Simulation summary

Q: What does RPBE + dilute-defect thermodynamics give for Si$_\text{i}$ in calcium monosilicide (CaSi) [Cmcm, no. 63] (remark: not checked against measurements)?
A: The effective defect formation energy in the stoichiometric compound at low temperature is 2.38 eV.

Task: estimate the r2SCAN+rVV10 result for thiophene adsorbed on Si(100)-(2×1), with one H on each dimer atom (coverage 0.85 per nm², intact) (remark: not checked against measurements).
Answer: energy of adsorption, negative when adsorption is favorable -0.29 eV

Q: What does LAK on r2SCAN geometries give for a Zn atom (bonded to 3 O at 1.88 to 1.92 Å) in In-Ga-Zn oxide (amorphous, 1:3:2 metal atomic ratio) (pristine, quenched model 3) (remark: such values missed their lab check; a learned potential made the glass)?
A: The ⁶⁷Zn quadrupolar coupling constant C_Q is 52.9 MHz.

Task: estimate the DFT (LDA) result for Y-Ta co-doped m-HfO$_{2}$ (P21/c), 6.25 cat% Y and 6.25 cat% Ta (coherent with the (001) plane of the polar phase at 0% biaxial strain, in its own most stable orientation, one SQS supercell (Hf$_{28}$Y$_{2}$Ta$_{2}$O$_{64}$)) (remark: not checked against measurements).
Answer: shortest lattice parameter of the pseudocubic cell 4.989 Å, middle pseudocubic lattice parameter 5.189 Å and longest pseudocubic lattice parameter 5.211 Å

Q: What does rev-vdW-DF2 give for TMSCl adsorbed on the clean Co(0001) surface (coverage 1.19 per nm², reacted: split into SiC2H6 (on Co), CH3 (on Co) and Cl (on Co), 1 Si-C and 1 Si-Cl bonds opened) (remark: the same calculation in r2SCAN+rVV10 missed its lab check; other products may be lower)?
A: The reactive adsorption energy relative to the gas-phase molecule (negative = exothermic) is -1.22 eV.

Task: estimate the r2SCAN+rVV10 + SOC result for Cl adatom on free-standing monolayer GaS (remark: such values missed their lab check).
Answer: E(+/0) - E$_{VBM}$ 1.15 eV, donor ionization energy (+/0) 1.66 eV, (+1/0) transition level referenced to vacuum -5.34 eV, acceptor ionization energy (0/-) 1.67 eV, E$_{CBM}$ - E(0/-) 1.14 eV and (0/-1) transition level referenced to vacuum -4.83 eV

Task: estimate the optB88-vdW on rev-vdW-DF2 geometries result for an ordered monolayer of the phosphonic acid C18H39O3P (R-PO(OH)2 → RPO3H* + ½ H2, R = octadecyl) on bare Mo(110) surface (coverage 4.77 molecules nm⁻², 1 per surface cell) (remark: not checked against measurements; noisy by about 0.05 eV).
Answer: work function of the unfunctionalized surface 4.85 eV

Q: What does ωB97M(2)//ωB97M-V give for the gas-phase reaction Zr(OMe)3(OiPr) → ZrH(OMe)3 + Me2CO (remark: not checked against measurements; the saddle lies below the separated products)?
A: The enthalpy of activation, ΔH‡, at T = 298 K for one step is 184.6 kJ/mol.

Task: estimate the r2SCAN on HSE06 geometries result for the Vac$_\text{Zn}$–Ga$_\text{Zn}$ center in zincite (zinc oxide) (charge 0, spin 1/2, about C1 symmetry, nucleus: O with 4 Zn at 1.96 to 1.99 Å, 3.01 Å from the atom with the most spin, the lower in isotropic coupling's size of 2 such).
Answer: eQV_zz/h at the ¹⁷O nucleus -0.61 MHz and Voronoi atomic spin population ρ 0.040 electrons

Task: estimate the DFT (PBEsol) result for W on Ge's site in zinc-blende GeSi [F-43m] (ordered model, neutral, 2 unpaired electrons) (remark: from a small supercell, whose images affect the defect strongly).
Answer: tungsten–silicon distance for the 4 closest silicon neighbors 2.42 Å and W–Si bond-stretching stiffness for each of the 4 Si atoms closest to W 10.5 eV/Å²

Task: estimate the transition-state theory with Eckart tunneling on r2SCAN-D4//ωB97X-D3(BJ) result for the homogeneous gas reaction in which MoF$_{6}$ and Si$_{2}$H$_{6}$ swap ligands to yield MoHF$_{5}$ and SiH$_{3}$SiH$_{2}$F (remark: not checked against measurements).
Answer: log10(k$_{∞}$/cm³ molecule⁻¹ s⁻¹) at 100 °C -26.6, log10(k$_{∞}$/cm³ molecule⁻¹ s⁻¹) at 200 °C -24.0, log10(k$_{∞}$/cm³ molecule⁻¹ s⁻¹) at 300 °C -22.2 and log10(k$_{∞}$/cm³ molecule⁻¹ s⁻¹) at 400 °C -20.9

Q: What does HSE06 on r2SCAN geometries give for an O atom (bonded to 1 In, 1 Ga and 2 Zn; 3.04 Å from the defect) at interstitial H (charge -1; as H on metal; nearest metals Zn at 1.6 Å, Zn at 1.7 Å, In at 3.2 Å, In at 3.2 Å and Ga at 3.3 Å) in amorphous InGaZnO$_{4}$ (remark: such values missed their lab check; a learned potential made the glass; usually not the lowest form at this charge)?
A: The ¹⁷O NMR quadrupolar coupling parameter C_Q is 2.65 MHz.

Q: What does r2SCAN+rVV10 give for bis(ethylcyclopentadienyl)ruthenium adsorbed on a full inhibitor layer of 2,2,6,6-tetramethyl-3,5-heptanedione (enol) (bound by Hthd + NH2* → C11H19O2* + NH3; 1.7 per nm²) on a-Si$_{3}$N$_{4}$ slab terminated by NH$_{2}$ (4.3 nm⁻²) and NH (4.3 nm⁻²) (1.16 nm² surface unit cell) (remark: one patch of a glass that a learned potential made; the slab has a lower form)?
A: The shortest H(molecule)–H(inhibitor) distance is 2.15 Å, the elevation of the precursor's Ru above the highest non-hydrogen atom of the undisturbed layer is 2.1 Å and the net charge of the adsorbed molecule by Bader charge analysis is 0.00 e.

Q: What does transition-state theory on rev-vdW-DF2//r2SCAN+rVV10 give for the reaction Mo(NtBu)2(NMe2)2 → Mo(NtBu)2(NMe2)* + NMe2* (Mo(NtBu)2(NMe2)2 = bis(tert-butylimido)bis(dimethylamido)molybdenum) on bare C54-phase TiSi$_{2}$(001) (1.57 nm² supercell, gas pressure 10 Pa) (remark: this method missed its lab check on sticking probabilities; an upper limit; includes a rearrangement of the surface; no saddle was found; other bonds change too; the adsorbed molecule has a nearly broken bond; the slab has a lower form)?
A: The log10 of net reaction events per site per second at 150 °C, disregarding competing reactions is 4.2, the log10 of net reaction events per site per second at 250 °C, disregarding competing reactions is 4.1, the log10 of net reaction events per site per second at 350 °C, disregarding competing reactions is 4.1 and the log10 of net reaction events per site per second at 450 °C, disregarding competing reactions is 4.0.

Q: What does ωB97M-V//ωB97X-D3(BJ) give for the gas-phase ion-pair formation e⁻ + Mo(iPrCp)2H → Mo(iPrCp)2⁺ + H⁻ + e⁻ (remark: not checked against measurements)?
A: The thermochemical onset at 0 K is 7.48 eV.

Task: estimate the r2SCAN+rVV10 result for Pca2_1 HfO$_{2}$:(Y,Sc) with 3.12% Y and 3.12% Sc on the cation sublattice and 1.56% charge-compensating V_O on the O sublattice (cell relaxed to zero stress, single Hf$_{30}$YScO$_{63}$ SQS, all units switched together through Pbcm, oxygen penetrating the cation planes).
Answer: mean displacement of the anion sublattice relative to the cation sublattice 0.701 Å and average dynamical charge per anion along the switching path -2.03 e